compound & symmetry & system & functional & ΔE vs. the undeformed cell [meV/atom] & average in-plane stress (σ$_{xx}$ + σ$_{yy}$)/2 (tensile > 0) [GPa] \\
\hline
Ge$_{2}$SiN$_{4}$ & P2$_{1}$/m, No. 11 & +0.75% biaxial strain parallel to (001) & PBEsol & 1.459 & 2.814 \\